| formula | space group | system | theory | remark | surface energy γ [J m⁻²] |
|---|---|---|---|---|---|
| ilmenite magnesium titanate | - | (10-14) face | r²SCAN+rVV10 | - | 1.36 |
| Ag8Ta3Nb4AsO24 | I4/mmm | (114) surface | r²SCAN | perhaps lowered by a distortion | 0.85 |
| CaLu2O4 | Cmcm | (001) face | r²SCAN | - | 1.24 |
| Na2MgBr2Cl2 | Pbam | (121) face | r²SCAN+rVV10 | - | 0.32 |
| BaZnBi2 | I4/mmm | (100) face | GGA-PBEsol | - | 0.50 |
| Sc10Ge3Sb3 | P-62m | (10-10) face | r²SCAN+rVV10 | - | 1.40 |
| Ni2Ir | Cmcm | (021) surface | r²SCAN+rVV10 | - | 2.93 |
| Ba8Sr7Bi8In8ZrO48 | P1 | (1-11) face | r²SCAN | may be polar | 0.97 |
| 6H-CaAlSi | P63/mmc | (10-16) face | r²SCAN | - | 0.80 |
| Mo7Cr | R-3m | (01-15) face | r²SCAN | - | 3.18 |
| AgZnAl2 | R-3m | (10-11) surface | r²SCAN | - | 0.84 |
| Ag8Ga7CrO16 | R-3m | (01-12) surface | r²SCAN | - | 0.85 |